Simulation summary

crystal, symmetry, case, experiment, functional, result
Re₄La₂SrO₁₂, "R3, #146", non-spin-polarized, -, hybrid DFT (HSE06), atomic volume 13 A^3/atom
HfNa₂S₃, "C2/c, #15", -, -, r²SCANh, span of the voltage stability range referenced to Na 2.10 V
ScAlSe3, Pnma, -, -, "the learned potential PET-MAD, at its own relaxed structure and not DFT's", "volume V after geometry optimisation with a machine-learned force field 26.47 A^3/atom; MLFF-predicted E_form after MLFF relaxation -1.507 eV per atom; ML-potential decomposition energy (negative if stable, all structures relaxed with the same potential) -9 meV atom⁻¹"
RhMnSi, "Pnma, #62", -, -, DFT (r2SCAN), theoretical bandgap energy 0.0 eV
trizinc dinitride (Zn₃N₂), "R3̄m, #166", non-spin-polarized, "Zn3N2 (cubic D5_3 type, Ia-3): formation enthalpy -22.2 kJ/mol (298 K)", DFT (r2SCAN), ΔHf 0.0 eV per atom
NaFe4N4, I4/m, -, -, DFT (r2SCAN), incompressibility 107 GPa
LaNbV2Se5, P1, -, -, r²SCAN+rVV10, theoretical density 6.31 g/cm^3; decomposition energy (negative if stable) 81 meV atom⁻¹; atomization energy per atom 5.18 eV per atom; N(EF) 0.15 per eV per atom
CsRb2TlAt4, P4/mmm, (118) surface, -, r²SCAN+rVV10, γ_surf 0.2 J/m^2
YScPa2O8, P4/mmm, -, -, DFT (r2SCAN), ΔHf -3.9 eV per atom
LiZr8CoPd8Pb8, P-42m, "double counting: fixed, bands: r2scan, kelvin: 600", -, "r²SCAN+DMFT at 600 K with a fixed double counting, paramagnetic", theoretical paramagnetic-phase band gap from dynamical mean-field theory 0.0 eV; maximum persistent local magnetic moment along one axis in the paramagnetic state (DMFT) 0.98 μB; maximum instantaneous local moment along a single axis (DMFT) 1.52 μB
PdGeAs₂, "Pbcn, #60", non-spin-polarized, -, r²SCAN+rVV10, atomic volume 19 A^3/atom
Sr2Ge2Si, I4122, -, -, DFT (r2SCAN), theoretical density 4.16 g/cm^3; decomposition energy (negative if stable) 39 meV atom⁻¹; atomization energy per atom 3.75 eV per atom; N(EF) 0.56 per eV per atom
W₂TaN₅, "P3m1, #156", -, -, DFT (r2SCAN), magnetic moment 0.0 μB/atom
VSrO₃, "P6₃/mmc, #194", "double counting: fixed, bands: r2scan, kelvin: 600", -, "r²SCAN+DMFT at 600 K with a fixed double counting, paramagnetic", theoretical paramagnetic-phase band gap from dynamical mean-field theory 0.0 eV; maximum persistent local magnetic moment along one axis in the paramagnetic state (DMFT) 0.59 μB; maximum instantaneous local moment along a single axis (DMFT) 1.69 μB
CuMgAuO2, Amm2, -, -, DFT (r2SCAN), atomic volume 12 A^3/atom
Ta₅CrN₃, "Cm, #8", -, -, DFT (r2SCAN), magnetic moment 0.0 μB/atom